With r2SCAN molecular dynamics, we obtain for the recoil ejection of Si from the surface of bare C54-TiSi2(001) (kick along the outward normal to the Si atom, which has 4 Si-Ti and 3 Si-Si bonds to the surface and is outermost, 1.57 nm² cell at 0 K) (remark: not checked against measurements) an estimated outward kinetic energy E_k retained by the silicon atom after ejection by a recoil of 5.949 eV of 0.07 eV and an estimated outward kinetic energy E_k retained by the silicon atom after ejection by a recoil of 7.888 eV of 2.24 eV.